Simulation summary

crystal, symmetry, theory, remark, energy of mixing from Sc2LiGa2 and Sc2LiAl2 in the P4/mbm structure [meV/atom]
ordered Sc2LiAl1.5Ga0.5, Amm2, WC, doubtful: it includes the strain energy of another functional's geometry, 1.434